Calculated properties

## Mg2 S8 Tm5 [Immm]
r²SCAN, for the best-conducting or the mean polarisation results
lowest plasmon energy for the most conductive or the average polarisation: 1.90 eV

## C2 F4 [P2_1/c]
BSE on r²SCAN results
X-ray linear dichroism (XLD) at the carbon K edge: 14.60 Mb
energy of the first C K-edge peak below the conduction band minimum (BSE): 7.0 eV